First-principles data

K2 O2 Pb1 (P-1, #2) was studied in AMSET (r²SCAN's bands fitted to HSE06's, with spin-orbit coupling), where its hole mobility at p = 10¹⁹ cm⁻³ and 300 K (AMSET) equals 2 cm²/(V s), its Fröhlich scattering rate for holes in the pristine material at 300 K equals 337.7 per ps and its relative contribution of polar optical phonons to hole scattering in the pure crystal at 300 K equals 96 %. H5 Pd1 Rb3 (P4/mbm, #127) was studied in r2SCAN meta-GGA, where its formation energy equals -0.3 eV atom⁻¹.